Calculated properties

According to DFT-r2SCAN, SrPd2Al (space group Pmmn, orthorhombic) has a ΔEf of -0.79 eV atom⁻¹.
According to SevenNet-0 (machine-learned potential), ZnCdGe2N4 (space group Pc, monoclinic) has a ΔEf of -0.10 eV atom⁻¹.